Simulation summary

harmonic transition-state theory on r2SCAN+rVV10//rev-vdW-DF2 predicts that H$_2$O* → OH* + H* on ethylbenzene-precovered Ru(10-15) (1.8 molecules/nm²) (1.69 nm² cell, PhEt: ethylbenzene) (remark: the same calculation in rev-vdW-DF2 missed its lab check on clean surfaces' barriers; any barrier to entering the layer is left out) has a log10 γ (reaction probability per gas-phase collision with the surface, no blocking by the layer, 300 °C) of -1.3.
HSE06 hybrid DFT gives O_i near the a-HfO$_2$/a-InGaZnO$_4$ interface (a-HfO$_2$ at 0.0 Å from interface 1, charge state +2: 2 O, charge state -2: 1 Ga + 1 Hf + 1 Zn) (remark: one site in one model; includes a wider rearrangement of the stack; the defect moves or rebonds away from this site; not converged with the cell's size; its depth differs with its charge; this method missed its lab check) an effective correlation energy U_eff at charge state -1 of -3.09 eV.
HSE06 ΔSCF on r2SCAN+rVV10 geometries gives a surface Hf atom (bonded to 4 O and 2 H; 0.9 Å below the adsorbate-free surface's top heavy atom) beside reacted SiH3(NiPr2) (split into C6H16NSi (on Hf and O) and H (on Hf)) on bare monoclinic HfO2(001) (coverage 0.95 per nm²) (remark: its lab check passed, but had no case like this; the surface is metastable, as it has a lower form; other products may be lower; less sure for a transition metal in a compound) a ΔBE(Hf 4f7/2) vs. the substrate peak of -0.13 eV.
r2SCAN+rVV10 gives the band of the bend of NH bonded to C and Hf (mixed with the rock of CH3 bonded to N; the higher in wavenumber of 2 such; one mode per cell) at the reacting site after the step O-HfCl3* + MeNH2 → O-HfCl2(NHMe)* + HCl (earlier: HfCl4 binds at O-H and loses Cl as HCl) on α-cristobalite SiO2(101) with 4.9 single silanols per nm² (1.6 nm² cell) (remark: such values missed their lab check in r2SCAN+rVV10; the product may have lower forms) a harmonic vibrational wavenumber ν̃ of 1354 cm⁻¹.
ωB97M-V/SMD//B3LYP-D4 predicts that N(CH$_3$)$_4$⁺-assisted Si–O cleavage by aqueous OH⁻ in the Si(OSiH$_3$)$_3$-OSiH$_3$ model of SiO$_2$ (1 M pre-complexed etchant, +3 explicit H2O, associative route) (remark: this method missed its lab check; the change with temperature is unreliable) has a Gibbs free energy barrier at 80 °C (largest rise from the reactants or any preceding minimum) of 62.7 kJ mol⁻¹ and a log10 of the per-bond transition state theory rate in s⁻¹ at 80 °C with 1 M preformed etchant complex of 3.6.
RPBE gives Cl substituting for Cu at the coincidence interface of Al-terminated θ-CuAl2(001) with Ti(0001) (solute coverage 1 atom per 1.08 nm², 3:15 coincidence cell, 15° rotation, Ti strained 0.1% and -3.6%) (remark: not checked against measurements; an idealized interface, with no sites tried inside the Ti; the partner has distorted; may depend strongly on the coverage; the interface was relaxed in a higher electronic state; the solute relaxes over 1 Å off that site) a segregation energy from its most stable form, off the lattice sites beside an empty Cu site, in bulk CuAl2 (negative if bound) (most stable site) of -2.23 eV.
ωB97X-D3(BJ) gives the homogeneous gas reaction in which RhCl3 and Ga(CH3)3 swap ligands to yield Rh(CH3)Cl2 and Ga(CH3)2Cl (remark: a ground state's spin is unsure) a ΔS$_{TS}$ (298 K, 1 bar, singlet, step 2 of 2, vs. separated reactants) of -195.0 J/(mol K) and a zero-point energy contribution to the transition-state enthalpy relative to the separated reactants (singlet pathway, step 2 of 2) of 9.3 kJ mol⁻¹.
optB88-vdW//rev-vdW-DF2 gives hydrogen transfer from adsorbed SiHI to the Si-terminated HfSi(210) surface (b < c < a setting) to form adsorbed SiI (remark: the same calculation in rev-vdW-DF2 missed its lab check) an E$_a$ from the adsorbed reactant of 0.50 eV.
r2SCAN+rVV10 gives the W$_{\mathrm{Al}}$ defect in Al$_4$Sb$_3$As (space group #215) (chemically ordered alloy) a r$_{min}$(W–As), charge state q = +1 of 2.50 angstrom, an off-centre displacement of the W atom at charge +1 of 0.08 angstrom, a r$_{min}$(W–As), charge state q = 0 of 2.51 angstrom and an off-centre displacement of the W atom at charge 0 of 0.28 angstrom.
ωB97M-V/SMD//B3LYP-D4 gives Ge-H bond oxidation by aqueous ClO⁻ (SiGe cluster model GeH(SiH$_3$)$_2$-H) (microsolvated by 3 additional waters, 1 mol/L etchant, concerted oxidation) (remark: this method missed its lab check; B3LYP-D4 and ωB97M-V disagree, so the saddle may be misplaced; only the oxidant's O transfer was searched, and its Cl transfer may be much faster; ωB97M-V's barriers for Ge and SiGe are far above those from measured etch rates) a Gibbs free energy barrier at 25 °C (largest rise from the reactants or any preceding minimum) of 129.5 kJ mol⁻¹, a log10 of the pseudo-first-order Eyring rate constant per bond in s⁻¹ at 25 °C and 1 mol/L etchant of -9.9 and a log10 k$_{Eyring}$ (second order, per bond, k in L mol⁻¹ s⁻¹, dilute limit, 25 °C) of -9.9.
PBE0-D3(BJ) on a saddle from the learned potential OrbMol-v2 predicts that the silyl-transfer reaction CrO$_2$Cl$_2$ + SiHCl$_3$ → CrO$_2$(SiCl$_3$)Cl + HCl in the gas phase (remark: not checked against measurements; DFT didn't confirm this saddle) has an E$_{el}$(TS) − ΣE_el(isolated reactants) for the singlet path of 140.3 kJ mol⁻¹.
rev-vdW-DF2 predicts that CH$_2$CHCHCH(ads) on Ir(100) has a shortest C-Ir distance (adsorbate C, surface Ir) of 2.04 angstrom, a length of the C–H bond in the adsorbed state of 1.10 angstrom and a maximum C-C bond length within the adsorbate of 1.49 angstrom.
harmonic transition-state theory on optB88-vdW//rev-vdW-DF2 gives the reaction Al(CH3CH(CH2)CH3)(EtCp)* → Al(CH3CH(CH2)CH3)* + (EtCp)* on Al-terminated Ni2Al3(10-11) (remark: the same calculation in rev-vdW-DF2 missed its lab check on barriers; an adsorbate's ring lies on the surface, and has nearly left its metal; no saddle, as the path falls straight to the products) a lg(k$_{fwd}$/s⁻¹) at 200 °C of 10.7, a lg(k$_{fwd}$/s⁻¹) at 300 °C of 11.1 and a lg(k$_{fwd}$/s⁻¹) at 400 °C of 11.4.
LC-ωPBE-D3(BJ)/SMD//B3LYP-D4 gives Si-Si bond cleavage in SiH$_2$(SiH$_3$)-SiH$_3$ (a cluster model of silicon) by HF$_2$⁻ in aqueous solution (2 additional explicit H₂O, etchant at 1 mol L⁻¹, associative reaction path) (remark: this method missed its lab check) a Gibbs free energy of the reactant complex relative to the separated reactants at 25 °C of 29.8 kJ mol⁻¹, a ΔG‡(TS1) vs. separated reactants (Si–F formation, 25 °C) of 72.6 kJ mol⁻¹, a Gibbs free energy of the first intermediate (adduct) relative to the separated reactants at 25 °C of 68.0 kJ mol⁻¹, a relative Gibbs energy ΔG of INT2 (bond cleaved, incoming group bound to the central atom, 25 °C, separated reactants as zero) of 111.6 kJ mol⁻¹, a free-energy change from the separated reactants to the third transition state at 25 °C (formation of the Si-O bond and transfer of 2 H) of 115.4 kJ mol⁻¹ and a relative Gibbs energy of the post-reaction complex (25 °C, separated reactants as zero) of -55.3 kJ mol⁻¹.
ωB97M-V/SMD//B3LYP-D4 predicts that the wet-etch step in which aqueous OH⁻ breaks the Si-Ge bond of the SiGe cluster model SiH$_2$(GeH$_3$)-GeH$_3$ (1 extra explicit H2O, etchant concentration 1 mol/L, stepwise via adduct) (remark: this method missed its lab check; with so few waters the separated reactants lie too high, so the etchant seems too reactive) has an electronic energy of the product complex relative to the isolated reactants of -107.3 kJ mol⁻¹.
r2SCAN+rVV10//rev-vdW-DF2 gives the surface reaction CH$_2$C(CH$_2$)NCHCH(a) → CH$_2$C(CH$_2$)N(a) + C$_2$H$_2$(a) on NiSi(010) terminated by both Ni and Si atoms (cell with b < a < c) (remark: not checked against measurements) a ΔE of reaction with adsorbates at infinite separation of -0.22 eV.
r2SCAN+rVV10 gives the reaction Si-H + HBr → Si-Br + H2 of one molecule with one Si-H bond in amorphous SiCN:H dielectric whose H atomic fraction is 21% (represented by Si$_{46}$N$_{32}$C$_{26}$H$_{28}$) (at one 1.5 Å bond picked as typical, with the attacked Si bonded to H at 1.50, C at 1.82, C at 1.84 and C at 1.88 Å, and the leaving H to 1 Si, at the transition state) (remark: the glass is a bond-switching model; other bonds change too) a Bader atomic charge Q of the attacked silicon centre of 2.72 e, a Bader charge of the leaving hydrogen of -0.30 e, a Bader charge of the molecule-derived Br of -0.60 e and a Bader charge on the transferred H atom of 0.18 e.
optB88-vdW//rev-vdW-DF2 predicts that the reaction SiHCl3* → SiHCl2* + Cl* on Si-terminated MnP-type RhSi(011) (axes b < a < c) precovered with 3.8 CH2CHCH2 per nm² (A = 1.58 nm²) (remark: the same calculation in rev-vdW-DF2 missed its lab check on clean surfaces' barriers; the layer has a lower arrangement that the search missed; the layer rearranges into a higher form than its reference, and a lower one may exist; the saddle is mainly another motion than the bond's breaking; further bonds break past the saddle) has an E$_a$ from the adsorbed reactant of 0.44 eV.
PBEsol ΔSCF on r2SCAN+rVV10 geometries predicts that a C atom (bonded to 2 F and C) of intact adsorbed hexafluorobutadiene on bare (100) face of MgO (adsorbed at a surface density of 0.71 × 10¹⁴ per cm²) (remark: not checked against measurements; at best metastable, as a reacted form is lower; less sure, as electrons probably drifted into a level that the hole pulls down) has a BE(C 1s) − BE(C 1s, C bonded to 2 F and C in C$_4$F$_6$ gas) of -2.07 eV.
DFT (PBEsol) gives Ti-substituted Pca2₁ HfO$_2$, 12.5% of cation sites ((111) layer under equibiaxial strain of -2%, one Hf$_{28}$Ti$_4$O$_{64}$ special quasi-random cell, domain-wall-free switching through Pbcm with oxygen displaced across the cation layers) (remark: the same calculation in r2SCAN+rVV10 missed its lab check; real films switch at far lower fields) an intrinsic coercive field from max. dE/dP along the path, forward switching of 15.2 MV/cm and a theoretical intrinsic coercivity from the steepest slope of the polarization-reversal path, backward of 14.6 MV/cm.
rev-vdW-DF2//r2SCAN+rVV10 predicts that the reaction HBr(g) → HBr(surface, split or whole) on initially bare (10-10)-oriented GaN after a surface uptake of 2.0 × 10¹⁴ HBr/cm² (cell area 0.99 nm²) (remark: not checked against measurements) has a cumulative average reaction energy up to this coverage, starting from zero of -3.19 eV and a mean ΔE$_{rxn}$ from 1.0 nm⁻² up to this coverage of -3.37 eV.
DD-PBE0 on HSE06 geometries gives Mg$_{\mathrm{Zr}}$-C$_{\mathrm{O}}$ in baddeleyite (zirconium dioxide) (charge +1, spin 1/2, on the O site with 3 Zr at a mean 2.09 Å, about C1 symmetry, nucleus: Zr with 7 O at 2.05 to 2.30 Å, 3.0 Å from the atom with the most spin) (remark: this charge is never the stable one) a ⁹¹Zr nuclear quadrupole coupling constant (NQCC) of -21.5 MHz and a spin density integrated over the atom's Voronoi cell of 0.023 electrons.
HSE06 ΔSCF on r2SCAN geometries gives an O atom (neighbours Zn at 1.96 Å (which has 3 O), Zn at 2.05 Å (5 O), In at 2.13 Å (6 O), In at 2.28 Å (5 O); 2.53 Å from the defect) at an O vacancy with one H 3.0 Å away (charge -1; as H on metal; the missing O was bonded to 1 Ga and 2 Zn; the metals nearest to the vacant site are Ga at 1.6 Å, Zn at 1.7 Å, Zn at 2.0 Å, Zn at 3.0 Å and Zn at 3.2 Å) in amorphous In-Ga-Zn oxide (In:Ga:Zn = 5:1:3) (remark: not checked against measurements; a learned potential made the glass; it may ionize in a larger cell; metals trap two of the electrons, and in HSE06 such forms are almost never as stable as charge +1; without the cell's charged background, about 0.2 eV higher per unit of positive charge) an O 1s BE shift vs. mean O BE of the defect-free film of -0.66 eV.
r2SCAN + one-dimensional multiphonon theory with HSE06 coupling gives the N$_{\mathrm{O}}$ defect in hafnon (hafnium silicate) (total magnetic moment 2 μB for q = +3 and 1 μB for q = +2, metastable configuration at q = +2) (remark: one charge is never the lowest (negative U); the same atoms are lower as another defect; the spin is unsure; the repulsion is overstated; such values missed their lab check badly, and real capture can be far faster) a hole capture cross-section σ$_p$ at 300 K via direct multiphonon emission, defect charge q = +2 before capture of 9.5e-23 cm².
r2SCAN meta-GGA gives H at an interstitial site in amorphous In-Ge oxide (In:Ge = 5:1 at. ratio) (155-atom cell, configuration 4, Fermi energy at the conduction band edge, ½H$_2$ reference) (remark: a learned potential made the glass; not checked against measurements; the trap may ionise in a larger cell; includes a lasting rearrangement of the glass) a minimum formation energy across sites in the -1 charge state (O–H configuration with two electrons trapped nearby) of 0.09 eV.
HSE06 on r2SCAN geometries gives a Ga atom (bonded to 5 O at 1.82 to 2.28 Å) in amorphous In-Ga-Zn oxide (In:Ga:Zn = 1:2:1) (defect-free, quenched sample 6) (remark: such values missed their lab check; a learned potential made the glass; the sign means little, as η is near 1) a C_Q(⁷¹Ga) of 26.8 MHz.
transition-state theory on RPBE with PBEsol's prefactor gives a single Zr adatom at a close-packed step of Rh(100) (remark: the same calculation in r2SCAN+rVV10 missed its lab check on barriers; the prefactor is assumed, and may be tenfold off) a step-edge exchange rate per path for adatom descent at 25 °C of 0.12 s⁻¹, a step-edge exchange rate per path for adatom descent at 100 °C of 57 s⁻¹, a step-edge exchange rate per path for adatom descent at 250 °C of 61000 s⁻¹ and a step-edge exchange rate per path for adatom descent at 400 °C of 2.9e+06 s⁻¹.
transition-state theory on RPBE with r2SCAN+rVV10's prefactor gives a single Hf adatom at a close-packed step of Mo(110) (remark: the same calculation in r2SCAN+rVV10 missed its lab check on barriers) an interlayer mass-transport rate per path, hopping mechanism, downward, at 25 °C of 1.3e-11 s⁻¹, an interlayer mass-transport rate per path, hopping mechanism, downward, at 100 °C of 5.9e-07 s⁻¹, an interlayer mass-transport rate per path, hopping mechanism, downward, at 250 °C of 0.12 s⁻¹ and an interlayer mass-transport rate per path, hopping mechanism, downward, at 400 °C of 100 s⁻¹.
r2SCAN+rVV10 gives a shorted capacitor of polar (Pca21) HfO2 (001) between Mo(110) electrodes (8 cation planes thick, bcc Mo strained to fit the film, abrupt single-domain model, polarization counted from cubic fluorite, with 1/2 O removed for each outermost cation at its top interface, polarized away from the top interface, planes counted from the interface that the polarization points away from) (remark: not checked against measurements) an out-of-plane polar cation–anion displacement δ$_z$ in cation plane 2 of 0.30 angstrom, an out-of-plane polar cation–anion displacement δ$_z$ in cation plane 3 of 0.31 angstrom, an out-of-plane polar cation–anion displacement δ$_z$ in cation plane 4 of 0.31 angstrom, an out-of-plane polar cation–anion displacement δ$_z$ in cation plane 5 of 0.31 angstrom, an out-of-plane polar cation–anion displacement δ$_z$ in cation plane 6 of 0.32 angstrom and an out-of-plane polar cation–anion displacement δ$_z$ in cation plane 7 of 0.32 angstrom.
rev-vdW-DF2 gives AlH$_2$I* on Al/Cu-terminated η2-CuAl(001), Miller indices in the b < c < a setting a change in zero-point energy upon adsorption of 0.07 eV, a Bader net charge Q$_{ads}$ of -0.70 e, a change in work function due to adsorption of one adsorbate per 1.23 nm² of 0.59 eV and an upper end of the adsorbate's harmonic vibrational spectrum of 1471 cm⁻¹.
PBEsol on r2SCAN geometries predicts that vacancy-mediated migration of Mn in ZrC (zirconium carbide) (space group #225) (substitutional on the Zr site, paired with V_Zr) has a magnetic moment of Mn at the transition state of 1.44 Bohr magnetons.
LAK on r2SCAN geometries gives an O atom (bonded to 1 In and 2 Ga; 2.69 Å from the defect) at interstitial H (charge +1; as a hydroxyl; nearest metals Ga at 2.3 Å, Zn at 2.5 Å, Ga at 2.7 Å, In at 2.7 Å and Ga at 3.0 Å) in amorphous In-Ga-Zn oxide (In:Ga:Zn = 3:2:1) (remark: such values missed their lab check; a learned potential made the glass) an electric quadrupole coupling constant C_Q of the O-17 nucleus of 5.23 MHz.